Calculated properties

Crystal	System	Theory	Remark	Result
gas-phase dissociation AlCpCl2⁺ → AlCl2⁺ + Cp	-	ωB97M-V//ωB97X-D3(BJ)	not checked against measurements	dissociation energy at 0 K 2.35 eV
uncovered (110) face of molybdenum	surface Mo atom (bonded to 10 Mo, and to Zn of the adsorbate; level with the adsorbate-free surface's top heavy atom; one of 3 alike) beside intact adsorbed ZnEt2, 0.89 nm⁻² coverage	r2SCAN+rVV10	at best metastable, as a reacted form is lower	shortest bond length Mo-Mo 2.64 Å; longest bond length Mo-Mo 3.16 Å; bond length Mo-Zn (to the adsorbate) 3.03 Å
unimolecular decomposition of the isolated As(NCO)3 cation to As(NCO)2 + NCO⁺	-	ωB97M-V//ωB97X-D3(BJ)	not checked against measurements	dissociation energy at 0 K 4.97 eV
amorphous In-Ga-Zn oxide (In:Ga:Zn = 1:2:1)	O atom (bonded to 1 In, 1 Ga and 1 Zn at 1.81 to 2.12 Å), defect-free, quenched sample 1	r2SCAN with semicore states	such values missed their lab check; a learned potential made the glass	quadrupole coupling C_Q of ¹⁷O 5.15 MHz
Si(111) capped by a monolayer of H, one on each topmost Si	etch step (*Si)SiBr3 → *SiBr + SiBr2(g) (SiBr2 leaving), surface unit cell of 1.15 nm²	HSE06-D3(BJ)//r2SCAN+rVV10	r2SCAN+rVV10 missed its lab check on barriers	activation barrier 1.73 eV; reverse barrier (from the adsorbed products) 0.24 eV; overall barrier (largest rise from any state to a later one, desorption included) 2.01 eV
amorphous Si3N4 with 4.3 NH2 and 4.3 NH per nm²	reaction N-H* + MoO2Br2 → N-MoO2Br* + HBr at a full inhibitor layer of acetylacetone (enol) (bound by Hacac + NH2* → C5H7O2* + NH3; 3.4 per nm²), 1.16 nm² cell, gas at 10 Pa	transition-state theory on HSE06-D3(BJ)//r2SCAN+rVV10	not checked against measurements; a higher saddle may lie on the way; an unconfirmed saddle; its edge-sharing tetrahedra may be unusually reactive; one patch of a glass that a learned potential made; other bonds change too; the separated products may be too high; the slab has a lower form; with estimated vibrations	log10 of the net rate per site in s⁻¹, ignoring competing reactions (250 °C) -13.2; log10 of the net rate per site in s⁻¹, ignoring competing reactions (400 °C) -10.3; log10 of the net rate per site in s⁻¹, ignoring competing reactions (550 °C) -8.5
alpha-alumina	substitutional C impurity at the Al site adjacent to H at an interstitial site, charge +1, spin 1/2, about C1 symmetry, nucleus: O with 1 C at 1.39 Å and 3 Al at 1.95 to 2.22 Å, 1.39 Å from the atom with the most spin	PBEsol on HSE06 geometries	this charge is never the stable one	isotropic ¹⁷O hyperfine coupling a -10.5 MHz; axial ¹⁷O hyperfine coupling b (A∥ = a + 2b) -13.9 MHz; quadrupole coupling eQVzz/h of ¹⁷O -8.43 MHz; net spin on the atom (in its Voronoi cell) 0.076 electrons
reaction Ru(CH3C(CH)CHC(CH2)CH3)(EtCp)* → Ru(EtCp)* + CH3C(CH)CHC(CH2)CH3* on Ru(0001)	-	rev-vdW-DF2	this method puts whole depositions too far uphill	reaction energy (each species adsorbed separately) -0.31 eV